wurtzite gallium mononitride was studied in DFT-PBEsol, where its static permittivity equals 10. Measurements on GaN (P63mc) find a static permittivity of 9 (300 K). Within DFT-r2SCAN, tetragonal strontium tungsten oxide is found to have a static permittivity of 9. In the lab, SrWO4 (I41/a) shows a static permittivity of 8.1 (scheelite, ceramic, microwave frequency). Within DFT-PBEsol, tetragonal MgNa2SiSe4 (I-42m) is found to have a static permittivity of 12. tetragonal GaMg2AgSe4 (I-42m) was studied in DFT-PBEsol, where its static permittivity equals 9.